First-principles data

DFT-r2SCAN gives Nb2RuN in P-6m2 a D(E) averaged from about 0.2 eV below to about 0.2 eV above EF of 0.958 states/eV per atom, a Fermi velocity averaged over the Fermi surface of 2.843 10⁵ m/s, an intraband plasma frequency ωp (isotropic average) of 4.586 eV, a Drude plasma frequency for light polarized in the basal plane of 5.189 eV, a c-axis unscreened plasma energy of 3.040 eV and a direction-averaged ρλ of 7.852 10⁻¹⁶ Ω m². WC gives Ag₅Nb in P4/mmm, #123 a D(E) averaged from about 0.2 eV below to about 0.2 eV above EF of 0.535 states/eV per atom. N12 predicts that VRuCoSi3 in R3m (+1% biaxial strain in the (0001) plane) has a D(E) averaged from about 0.2 eV below to about 0.2 eV above EF of 0.872 states/eV per atom, an elastic strain energy of 2.539 meV/atom and an avg. in-plane stress (+ = tension) of 2.416 GPa. WC predicts that Cr3Si-type PtV₃ (-0.75% uniaxial strain parallel to [110]) has a D(E) averaged from about 0.2 eV below to about 0.2 eV above EF of 1.449 states/eV per atom. r²SCAN+SOC gives Sc2SnTe4 in Cmmm a D(E) averaged from about 0.2 eV below to about 0.2 eV above EF of 0.368 states/eV per atom. DFT-r2SCAN gives Sc₂Se₃Te in P-4m2, #115 a D(E) averaged from about 0.2 eV below to about 0.2 eV above EF of 0.217 states/eV per atom. SCAN+rVV10 gives AlCLaTi₂ in P4/mmm, #123 (remark: doubtful: the cells may be in different spin or electronic states, so their differences needn't come from the stated change) a D(E) averaged from about 0.2 eV below to about 0.2 eV above EF of 0.949 states/eV per atom. AM05 gives AuMgZn in Pm, #6 a D(E) averaged from about 0.2 eV below to about 0.2 eV above EF of 0.305 states/eV per atom. DFT-PBEsol gives GaNiRuSi in Pmmm, #47 a D(E) averaged from about 0.2 eV below to about 0.2 eV above EF of 0.531 states/eV per atom, a Fermi velocity averaged over the Fermi surface of 3.946 10⁵ m/s, an intraband plasma frequency ωp (isotropic average) of 5.068 eV and a direction-averaged ρλ of 10.00 10⁻¹⁶ Ω m². HISS predicts that Al₅Sr₂Zn₃ in P-4m2, #115 (remark: doubtful) has a D(E) averaged from about 0.2 eV below to about 0.2 eV above EF of 0.263 states/eV per atom. DFT-PBEsol predicts that SnTa₃ in Pm-3n, #223 (-1.5% strain along [111], no Poisson relaxation) has a D(E) averaged from about 0.2 eV below to about 0.2 eV above EF of 1.148 states/eV per atom. DFT-r2SCAN predicts that In₅PSb₄ in R3m, #160 (-3% equibiaxial strain in (0001)) has a D(E) averaged from about 0.2 eV below to about 0.2 eV above EF of 0.034 states/eV per atom, an elastic strain energy of 19.23 meV/atom and an avg. in-plane stress (+ = tension) of -3.215 GPa.